Calculated properties

| Crystal | Space group | System | Method | Remark | Result |
|---|---|---|---|---|---|
| wurtzite AlSb | P63mc | +2.25% shear strain between [11-20] and [0001] | PBEsol | - | energy difference ΔE with respect to the unstrained lattice 1.050 meV/atom; shear stress τ 0.513 GPa |
| GaAlAsBi | I212121, #24 | +2% biaxial strain in the (001) plane, other dimensions held | r2SCAN | - | energy difference ΔE with respect to the unstrained lattice 8.065 meV/atom; avg. in-plane stress (+ = tension) 2.304 GPa |
| CaB6 | Pm-3m, #221 | -2.25% uniaxial strain along [001], other dimensions held | PBE | - | energy difference ΔE with respect to the unstrained lattice 7.435 meV/atom; σ (uniaxial, tension positive) -10.29 GPa |
| ordered GaP0.875As0.125 | R3, #146 | -2% biaxial strain in the (0001) plane | PBEsol | - | energy difference ΔE with respect to the unstrained lattice 8.860 meV/atom; avg. in-plane stress (+ = tension) -3.756 GPa |
| Fe3Co2Pd2 | R3m, #160 | -3.6% uniaxial strain along [0001], other dimensions held | EAM (force field) | - | energy difference ΔE with respect to the unstrained lattice 14.79 meV/atom; σ (uniaxial, tension positive) -10.91 GPa |
| cubic CsPbBr3 | - | -1% uniaxial strain along [110] | CHGNet 0.3.0 (machine-learned potential) | - | energy difference ΔE with respect to the unstrained lattice 0.082 meV/atom; σ (uniaxial, tension positive) -0.056 GPa |
| ordered Mg0.5Zn0.5O | P3m1, #156 | -0.8% biaxial strain in the (0001) plane | rigid-ion Morse (force field) | - | energy difference ΔE with respect to the unstrained lattice 0.748 meV/atom; avg. in-plane stress (+ = tension) -1.299 GPa |
| ordered W0.5Mo0.5Te2 | P-3m1, #164 | +2% uniaxial strain along [0001], other dimensions held | rev-vdW-DF2 | - | energy difference ΔE with respect to the unstrained lattice 1.169 meV/atom; σ (uniaxial, tension positive) 0.780 GPa |
| Cd6S2SeTe3 | Cm, #8 | +2% biaxial strain in the (001) plane | PET-MAD-S 1.6 (machine-learned potential) | - | energy difference ΔE with respect to the unstrained lattice 3.968 meV/atom; avg. in-plane stress (+ = tension) 1.040 GPa |
| V2HfSi | Fm-3m, #225 | +3% uniaxial strain along [001] | MACE-MPA-0 (machine-learned potential) | - | energy difference ΔE with respect to the unstrained lattice 1.533 meV/atom; σ (uniaxial, tension positive) 0.990 GPa |
| zinc-blende BP | F-43m | -4.5% biaxial strain in the (111) plane | PBE | - | energy difference ΔE with respect to the unstrained lattice 72.47 meV/atom; avg. in-plane stress (+ = tension) -23.97 GPa |
| CuPt-ordered In0.5Ga0.5Sb | - | +2.4% uniaxial strain along [0001] | SevenNet-0 (machine-learned potential) | - | energy difference ΔE with respect to the unstrained lattice 2.374 meV/atom; σ (uniaxial, tension positive) 0.945 GPa |
| In4SbAs3 | P-43m | +3% biaxial strain in the (001) plane, other dimensions held | MACE-MPA-0 (machine-learned potential) | - | energy difference ΔE with respect to the unstrained lattice 16.91 meV/atom; avg. in-plane stress (+ = tension) 2.724 GPa |
| Si | C2/m, #12 | +2.4% uniaxial strain along [100] | PET-MAD-S 1.6 (machine-learned potential) | - | energy difference ΔE with respect to the unstrained lattice 4.552 meV/atom; σ (uniaxial, tension positive) 2.884 GPa |
| hexagonal BN | - | -1.6% uniaxial strain along [0001] | rev-vdW-DF2 | - | energy difference ΔE with respect to the unstrained lattice 0.424 meV/atom; σ (uniaxial, tension positive) -0.637 GPa |
| Ru3Rh2Al5 | P4/mmm | -1% biaxial strain in the (100) plane | PBE | doubtful: it includes the strain energy of another functional's geometry | energy difference ΔE with respect to the unstrained lattice 10.38 meV/atom |
| Ba2ZrTiO6 | Pmm2, #25 | +1.6% uniaxial strain along [100] | PET-OMat-S (machine-learned potential) | - | energy difference ΔE with respect to the unstrained lattice 2.373 meV/atom; σ (uniaxial, tension positive) 3.302 GPa |
| delafossite LaCuO2 | R-3m | +0.75% biaxial strain in the (0001) plane | MACE-MPA-0 (machine-learned potential) | - | energy difference ΔE with respect to the unstrained lattice 1.049 meV/atom; avg. in-plane stress (+ = tension) 1.225 GPa |
| SnPbO2 | Cmc21 | +4.5% biaxial strain in the (001) plane | rev-vdW-DF2 | - | energy difference ΔE with respect to the unstrained lattice 18.91 meV/atom; avg. in-plane stress (+ = tension) 3.560 GPa |
| B2 NiAl | - | +1.5% biaxial strain in the (111) plane, other dimensions held | EAM (force field) | - | energy difference ΔE with respect to the unstrained lattice 6.048 meV/atom; avg. in-plane stress (+ = tension) 5.487 GPa |
| TiO2-II | - | +1.6% uniaxial strain along [001], other dimensions held | MACE-MPA-0 (machine-learned potential) | - | energy difference ΔE with respect to the unstrained lattice 2.780 meV/atom; σ (uniaxial, tension positive) 5.232 GPa |
| CdZnGeO4 | Imma, #74 | +1.5% biaxial strain in the (010) plane, other dimensions held | MACE-MPA-0 (machine-learned potential) | - | energy difference ΔE with respect to the unstrained lattice 5.295 meV/atom; avg. in-plane stress (+ = tension) 4.530 GPa |
| GeSi2N4 | Cc, #9 | +0.5% biaxial strain in the (010) plane | PBE | - | energy difference ΔE with respect to the unstrained lattice 0.642 meV/atom; avg. in-plane stress (+ = tension) 2.436 GPa |
| Mg2CdZn3O6 | R3, #146 | +1.2% uniaxial strain along [0001] | PET-OMat-S (machine-learned potential) | - | energy difference ΔE with respect to the unstrained lattice 0.620 meV/atom; σ (uniaxial, tension positive) 1.310 GPa |
| Ti2MoFe | P2/m | -1% uniaxial strain along [001] | EAM (force field) | doubtful: it relaxed to a cell whose proportions differ from the given one's by over 8% | energy difference ΔE with respect to the unstrained lattice 0.638 meV/atom; σ (uniaxial, tension positive) -1.369 GPa |
| Ba3Ti2SnO9 | Cmmm, #65 | -1% biaxial strain in the (001) plane | rigid-ion Morse (force field) | - | energy difference ΔE with respect to the unstrained lattice 2.093 meV/atom; avg. in-plane stress (+ = tension) -2.590 GPa |
| Sr3HfTiO7 | I4mm | +2.4% biaxial strain in the (001) plane, other dimensions held | SevenNet-l3i5+D3(BJ) (machine-learned potential) | - | energy difference ΔE with respect to the unstrained lattice 16.04 meV/atom; avg. in-plane stress (+ = tension) 7.247 GPa |
| WZ InP | - | -1.6% uniaxial strain along [1-100] | Vashishta (force field) | - | energy difference ΔE with respect to the unstrained lattice 1.673 meV/atom; σ (uniaxial, tension positive) -1.282 GPa |
| Sc3GaN4 | R-3m | +2.25% uniaxial strain along [11-20], other dimensions held | PET-OMat-S+D3(BJ) (machine-learned potential) | - | energy difference ΔE with respect to the unstrained lattice 6.649 meV/atom; σ (uniaxial, tension positive) 8.582 GPa |
| rock-salt AgCl | Fm-3m, #225 | +0.8% uniaxial strain along [001] | PBE | - | energy difference ΔE with respect to the unstrained lattice 0.074 meV/atom; σ (uniaxial, tension positive) 0.169 GPa |
| HfNb5N6 | C2/m, #12 | -3.6% uniaxial strain along [100] | MACE-MPA-0 (machine-learned potential) | - | energy difference ΔE with respect to the unstrained lattice 10.07 meV/atom; σ (uniaxial, tension positive) -8.126 GPa |
| SrCaTi2O6 | P4mm, #99 | +3.6% biaxial strain in the (001) plane | r2SCAN | - | energy difference ΔE with respect to the unstrained lattice 32.23 meV/atom; avg. in-plane stress (+ = tension) 12.06 GPa |